Simulation summary

An In atom (bonded to 5 O; 3.06 Å from the defect) at an O vacancy holding two H (charge 0; as two H on metals; the missing O was bonded to 2 In and 1 Zn; nearest metals Zn at 1.9 Å, In at 2.0 Å, In at 2.1 Å, In at 3.1 Å and In at 3.4 Å) in a-In-Zn-O (cation ratio In:Zn = 1:1) was studied in LAK on r²SCAN geometries (remark: such values missed their lab check, which had only other elements; a learned potential made the glass; includes a lasting rearrangement of the glass), where its ¹¹⁵In nuclear quadrupole coupling constant (C_Q) equals 237 MHz.

Within r2SCAN, an In atom (bonded to 6 O at 2.17 to 2.45 Å) in amorphous In-Ga-Zn oxide (In:Ga:Zn = 10:1:1) (defect-free, quenched sample 4) (remark: such values missed their lab check, which had only other elements; a learned potential made the glass) is found to have a ¹¹⁵In nuclear quadrupole coupling constant (C_Q) of -141 MHz and a quadrupolar asymmetry of 0.74.

Within LAK on r²SCAN geometries, an In atom (bonded to 5 O at 2.09 to 2.29 Å) in amorphous indium gallium zinc oxide with an atomic ratio of In:Ga:Zn = 4:2:3 (pristine structure from quench run 1) (remark: such values missed their lab check, which had only other elements; a learned potential made the glass; the sign means little, as η is near 1) is found to have a ¹¹⁵In nuclear quadrupole coupling constant (C_Q) of 77 MHz.

An In atom (bonded to 6 O; 3.99 Å from the defect) at an O vacancy holding one H (charge +1; as H on metal; the missing O was bonded to 4 In; nearest metals In at 2.0 Å, In at 2.5 Å, In at 2.6 Å, In at 3.0 Å and In at 3.7 Å) in In2O3 in the amorphous state was studied in r2SCAN (remark: such values missed their lab check, which had only other elements; a learned potential made the glass), where its ¹¹⁵In nuclear quadrupole coupling constant (C_Q) equals -213 MHz and its quadrupolar asymmetry equals 0.44.